Computed values

HSE06 run on rhombohedral Pt4S7Te (space group #160) finished: calculated bandgap = 1.47 eV
r2SCAN+rVV10+SOC run on rhombohedral Sn6Si3Ge (space group #160), uniaxial strain ∥ [11-20]: +1% finished: calculated bandgap = 0.00 eV
HSE06 run on cubic Al3InSb4 (space group #215), under an applied pressure of 2 GPa finished: calculated bandgap = 1.50 eV
PBEsol run on cubic Cu4PdCa (space group #216) finished: calculated bandgap = 0.00 eV
HSE06+D3(BJ) run on trigonal VHf4S6Se4 (space group #156) (remark: doubtful: the run may have ended in a false, metastable or unconverged electronic or spin state) finished: calculated bandgap = 0.00 eV
r2SCAN run on monoclinic Sn4PtPd2 (space group #12) finished: calculated bandgap = 0.00 eV
LDA run on sodium chloride (NaCl) finished: calculated bandgap = 5.09 eV; vs experiment: band gap 8.6 eV (298 K)
HSE06 run on trigonal SnPb2S2Te (space group #156) finished: calculated bandgap = 0.62 eV